First-principles data

* (100)-oriented F6NaPdTl2 surface (I4/mmm), 5.9 Å film: r2SCAN surface energy γ 0.35 J m⁻²
* Pb6Se7Sn2Te (Pm), S_Se (site 4 of 7), 1 in 14: PBEsol substitutional energy 0.04 eV
* (100)-oriented FrH5Rb4 surface (Immm), 6.4 Å film: PBEsol ionization energy 2.93 eV
* Ti4Rh3 (R-3), neutral Ti vacancy (next to 7 Rh and 1 Ti), 28-atom cell: HISS DOS within ~0.4 eV of E_F 0.625 states/eV per atom
* GaRhV2 (I4/mmm): r2SCAN lattice parameter a 4.124 Å, lattice constant c 12.61 Å
* BeS2Zn, (010)-oriented slab, about 12 Å thick ({10-10} on the underlying hexagonal axes): HSE06 ionization energy 6.66 eV
* Cu2O4SnZn (C2/m), Va_Zn^0, 32-atom cell: HSE06 calculated largest gap near E_F 0.957 eV, calculated highest occupied to lowest unoccupied eigenvalue gap 0.000 eV, cell spin magnetic moment 2 μ_B, highest spin magnetic moment among all atomic sites 0.357 μ_B
* BaY2O4 (Fd-3m), neutral Y interstitial, 28-atom cell: HISS calculated highest occupied to lowest unoccupied eigenvalue gap 0.000 eV
* N2VZr (I4_1/amd), Fe_V, 1 in 8: PBEsol (remark: not the ground state) substitutional energy 1.93 eV
* MgZr2 (C2/m), (10-11) surface, 8.2 Å film: r2SCAN+SOC work function Φ 3.80 eV
* HfCu2Al (P63/mmc): r2SCAN DOS within ~0.4 eV of E_F 0.334 states/eV per atom
* Bi2CuPd9 (P4/mmm), Pb_Bi, 1 in 4: optB88-vdW (remark: doubtful: it includes the strain energy of another functional's geometry) substitutional energy -0.04 eV